When the reaction Si2H6* → 2 SiH3* on Ru(10-15) precovered with 2.4 Me-amd per nm² (1.69 nm² cell, Me-amd: N,N'-dimethylacetamidinate) is calculated with r2SCAN+rVV10//rev-vdW-DF2 (remark: the same calculation in rev-vdW-DF2 missed its lab check on clean surfaces' barriers; the barrier may be far too high, as the path may not begin at the reactant's lowest pose; any barrier to entering the layer is left out; only an estimate, as no saddle converged), the energy of the transition state relative to the gas-phase reactant is -4.09 eV.